Computed values

## hexagonal Ag₆ZnGa in No. 187
PET-OMAD-S (machine-learned potential) results
formation energy from the elements: 0.0 eV/atom

## B19 VPt in No. 51, +2.4% [100] uniaxial strain
LDA results
remark: doubtful: the average over energy may be far from the value at the Fermi level itself, and can even change the other way
near-Fermi-level density of states (DOS, window half-width ≈ 0.2 eV): 0.953 states/eV per atom

## rhombohedral ZnIrCl₆ in No. 148
BEEF-vdW results
remark: doubtful: it includes the strain energy of another functional's geometry
formation energy from the elements: -0.7 eV/atom

## orthorhombic CaHgGe in No. 62
LDA results
near-Fermi-level density of states (DOS, window half-width ≈ 0.4 eV): 0.291 states/eV per atom
energy difference ΔE with respect to the P63/mmc phase: -25.20 meV/atom

## trigonal CrGa₂S₄ in No. 164
rVV10 results
C44: 3.67 GPa
maximum local spin moment: 3.128 Bohr magnetons

## Zr2WSi2 in P4/mbm
RPA@r2SCAN results
formation energy from the elements: -0.7 eV/atom

## Ni4Ru3Al in Pmmm, +1.5% biaxial strain in the (001) plane, other dimensions held
r²SCAN results
⟨d_NN⟩: 2.582 angstrom
minimum distance from Al to its nearest neighbors: 2.594 angstrom
longest Al–X distance (X = first-shell neighbor): 2.611 angstrom

## Co2Pt in P-3m1
PBEsol results
length of lattice vector a: 2.615 angstrom
unit-cell edge length c: 6.224 angstrom
mass per unit volume: 14.10 g cm⁻³
⟨d_NN⟩: 2.469 angstrom
minimum distance from Co to its nearest neighbors: 2.397 angstrom
longest Co–X distance (X = first-shell neighbor): 2.652 angstrom